First-principles data

Task: estimate the scalar-relativistic r2SCAN result for an isolated pair of neutral Ru and Pb atoms (lowest electronic state found, spin-unrestricted).
Answer: twice the total spin projection (2S_z) at 0.4 Å 0.00, twice the total spin projection (2S_z) at 0.45 Å 2, twice the total spin projection (2S_z) at 0.6 Å 0.00, twice the total spin projection (2S_z) at 0.7 Å 0.00, twice the total spin projection (2S_z) at 0.8 Å 0.00 and twice the total spin projection (2S_z) at 0.9 Å 0.00

Task: estimate the scalar-relativistic r2SCAN result for the isolated neutral Ne–S diatomic system (lowest electronic state found, spin-unrestricted).
Answer: twice the total spin projection (2S_z) at 0.35 Å 2, twice the total spin projection (2S_z) at 0.4 Å 2, twice the total spin projection (2S_z) at 0.45 Å 2, twice the total spin projection (2S_z) at 0.6 Å 0.00, twice the total spin projection (2S_z) at 0.7 Å 0.00 and twice the total spin projection (2S_z) at 0.8 Å 0.00